Calculated properties

## aqueous-phase [Cu(C₄H₃O₆)(H₂O)₃]−, square pyramidal, doublet, ligand bound by 1 alcohol O and 1 carboxyl O, protonated at alcohol O; ligand, in any protonation state: L-tartrate
ωB97M-V/SMD//B3LYP-D4 with no outer waters results
Wiberg bond order from Cu to the ligand's alcohol O: 0.35
WBI(Cu–O_carboxyl): 0.21
smallest Cu–O(water) Wiberg bond index (WBI): 0.07
largest Cu–O(water) Wiberg bond index: 0.15